DFT (PBE) predicts that a Ba dopant on a Rb site (Ba_Rb) in RbCl in R3̄m, No. 166 (12.5% Ba doping, +1% biaxial strain in the (111) plane) (remark: doubtful: the moment doesn't fit the electron count, so bands are partly filled on this k-mesh) has a net spin moment of the cell of 0.678 μB and a largest spin moment on one atom of 0.071 μB.

PBE+D3(BJ) gives a Te dopant on an I site (Te_I) (4-fold site) in CsI₃ in Pnma, No. 62 (x_Te = 8.33%) a net spin moment of the cell of 1 μB and a largest spin moment on one atom of 0.341 μB.

DFT (PBE) gives neutral antisite As on the Ga sublattice (As_Ga) (site 1 of 5) in Ga₅AlP₄As₂ in P3m1, No. 156 (supercell size: 36 atoms) (remark: doubtful) a net spin moment of the cell of 0.159 μB and a largest spin moment on one atom of 0.007 μB.

DFT (PBE) gives a neutral H vacancy (V_H) in LuSH in P4/nmm, No. 129 (supercell size: 24 atoms) (remark: doubtful: the moment doesn't fit the electron count, so bands are partly filled on this k-mesh) a net spin moment of the cell of 0.852 μB and a largest spin moment on one atom of 0.028 μB.

DFT (PBEsol) gives a P dopant on a C site (P_C) in zincblende SiC (x_P = 6.25%) (remark: doubtful) a net spin moment of the cell of 0.013 μB and a largest spin moment on one atom of 0.000 μB.

DFT (PBEsol) gives neutral antisite Mg on the vanadium sublattice (Mg_V) in MgV₂O₆ in C2/m, No. 12 (supercell size: 27 atoms) a net spin moment of the cell of 0.999 μB and a largest spin moment on one atom of 0.399 μB.

DFT (PBEsol) predicts that a neutral Zn vacancy (V_Zn) in ZnNi₃O₄ in R3̄m, No. 166 (supercell size: 32 atoms) (remark: doubtful: the moment doesn't fit the electron count, so bands are partly filled on this k-mesh) has a net spin moment of the cell of 1.453 μB and a largest spin moment on one atom of 1.316 μB.

DFT (PBE) gives an O dopant on a N site (O_N) (next to 2 B) in a sheet of AlBN₂ (sublattice concentration 1/16) (remark: doubtful) a net spin moment of the cell of 0.500 μB and a largest spin moment on one atom of 0.014 μB.

PBE+D3(BJ) gives a Cl dopant on a Se site (Cl_Se) in beta-GaSe in P6₃/mmc, No. 194 (+2.4% biaxial strain in the (0001) plane, 1/16 doping) (remark: doubtful: the moment doesn't fit the electron count, so bands are partly filled on this k-mesh) a net spin moment of the cell of 0.513 μB and a largest spin moment on one atom of 0.028 μB.

DFT (PBE) gives a neutral Cd vacancy (site 3 of 4) in Cd4SSe2Te in Pm (32-atom cell) (remark: doubtful: the moment doesn't fit the electron count, so bands are partly filled on this k-mesh) a net spin moment of the cell of 0.658 μB and a largest spin moment on one atom of 0.065 μB.

hybrid DFT (HSE06) predicts that a substitutional F dopant (F_C) in a sheet of C (sublattice concentration 1/32) (remark: doubtful) has a net spin moment of the cell of 0.000 μB and a largest spin moment on one atom of 0.000 μB.

DFT (r2SCAN) predicts that a neutral H interstitial in Pt3ZnO6 in Cmmm (30-atom cell) has a net spin moment of the cell of 1 μB and a largest spin moment on one atom of 0.113 μB.

HSEsol predicts that a neutral Si vacancy (V_Si) (site 3 of 4) in GeSi₂ in C2/m, No. 12 (supercell size: 72 atoms) (remark: doubtful) has a net spin moment of the cell of 0.000 μB.

DFT (PBE) predicts that a Si dopant on a Sb site (Si_Sb) (site 1 of 4) in Al₃AsSb₂ in P3m1, No. 156 (sublattice concentration 1/12) (remark: doubtful) has a net spin moment of the cell of 0.106 μB and a largest spin moment on one atom of 0.014 μB.

DFT (PBEsol) predicts that neutral antisite Ga on the Sb sublattice (Ga_Sb) (site 2 of 2) in Ga₅P₂AsSb₂ in Cm, No. 8 (supercell size: 30 atoms) has a net spin moment of the cell of 0.030 μB and a largest spin moment on one atom of 0.003 μB.

DFT (PBEsol) gives an Ag dopant on a Hg site (Ag_Hg) (next to 3 Sb) in K₂Hg₂BiSb in P6̄m2, No. 187 (sublattice concentration 1/8) (remark: doubtful: the moment doesn't fit the electron count, so bands are partly filled on this k-mesh) a net spin moment of the cell of 0.508 μB and a largest spin moment on one atom of 0.040 μB.

DFT (r2SCAN) predicts that a neutral Y vacancy in Y3SiF5 in P-62m (27-atom cell) (remark: doubtful) has a net spin moment of the cell of 1 μB.

hybrid DFT (HSE06) gives a Sc dopant on a Zr site (Sc_Zr) in cubic CoZrF₆ (sublattice concentration 1/4) a net spin moment of the cell of 13 μB and a largest spin moment on one atom of 2.913 μB.

DFT (PBEsol) predicts that a C dopant on a N site (C_N) (site 5 of 6) in ScInN₂ in Pmm2, No. 25 (x_C = 8.33%) (remark: doubtful: the moment doesn't fit the electron count, so bands are partly filled on this k-mesh) has a net spin moment of the cell of 0.687 μB and a largest spin moment on one atom of 0.113 μB.

DFT (PBE) predicts that a neutral H interstitial in HfSiC2 in P63mc (under +0.8% of biaxial strain in the (0001) plane (on the ordered crystal's own axes), 32-atom cell) (remark: doubtful) has a net spin moment of the cell of 0.373 μB and a largest spin moment on one atom of 0.030 μB.

DFT-LDA gives an As dopant on an O site (As_O) in wurtzite ZnO (sublattice concentration 1/18) a net spin moment of the cell of 0.976 μB and a largest spin moment on one atom of 0.413 μB.

DFT (PBEsol) predicts that N substituting for O (site 1 of 2) in NaO in P31m (1 in 18) has a net spin moment of the cell of 1 μB and a largest spin moment on one atom of 0.328 μB.

DFT (PBEsol) gives Sn substituting for As in CaMg2As2 in P-3m1 (1 in 12) (remark: doubtful) a net spin moment of the cell of 0.153 μB and a largest spin moment on one atom of 0.028 μB.

DFT-LDA gives a neutral Mo vacancy in 2H-MoS2 in P63/mmc (24-atom cell) (remark: doubtful: the moment doesn't fit the electron count, so bands are partly filled on this k-mesh) a net spin moment of the cell of 1.548 μB and a largest spin moment on one atom of 0.204 μB.